{"formula": "trigonal silicon nitride (10-10) grown on GST124 (0001)", "xc": "r2SCAN+rVV10", "interface separation energy [J/m2]": 0.94, "shortest nearest-neighbour distance across the interface [Å]": 2.05, "interface dipole [eV]": -0.06}
{"formula": "La(111) on HfO2(110) (polar orthorhombic hafnia structure)", "xc": "r2SCAN+rVV10 with HSE06 band edges", "n-type Schottky barrier height [eV]": 1.63}